Calculated properties

| Formula | Symmetry | System | Theory | Density of states within about 0.4 eV of the Fermi level [states/eV per atom] | Spin polarisation near the Fermi level [%] | Net spin moment of the cell [μB] | Largest spin moment on one atom [μB] |
|---|---|---|---|---|---|---|---|
| FeCoB | Fmmm | neutral Co-on-Fe antisite, 36-atom cell | DFT (PBEsol) | 0.892 | -28.72 | 32.41 | 1.852 |